DFT results

CdFeF4 (P2/c), start: HSE06
functional: spin-polarised G₀W₀@HSE06
height of the lowest empty d state above the conduction band bottom from one-shot GW on top of HSE06: 2.59 eV

Cd3Mn2O5 (C2/m), start: HSE06
functional: spin-polarised G₀W₀@HSE06
height of the lowest empty d state above the conduction band bottom from one-shot GW on top of HSE06: 4.65 eV